DFT results

r2SCAN gives Sc$_2$OSe$_2$ (C2/m, #12) (at 300 K) a frequency ω at which the normalized cumulative κ$_L$ of 100 nm grains reaches 50% of 85 cm⁻¹ and a frequency ω at which the normalized cumulative κ$_L$ of 100 nm grains reaches 90% of 199 cm⁻¹.